When the gas-phase addition CrO2Cl2 + BCl3 → CrO(BCl2O)Cl3 is calculated with ωB97X-D3(BJ), the boron–chlorine distance across the broken bond in the product is 4.50 Å, the B-Cl Mayer BO (cleaved bond, product) is 0.00, the length of the newly formed Cr–Cl bond in the product is 2.18 Å, the MBO of the newly formed Cr–Cl bond in the product is 1.12, the length of the newly formed B–O bond in the product is 1.36 Å and the MBO of the newly formed B–O bond in the product is 1.19.
We ran ωB97X-D3(BJ) on gaseous BCl2(hmds) (name: (bis(trimethylsilyl)amino)dichloroborane) and found that its centre-to-ligand B–Cl distance is 1.777 Å, its distance between B and N is 1.397 Å, its Cl-B-Cl bond angle is 114 ° and its angle Cl-B-N is 123 °.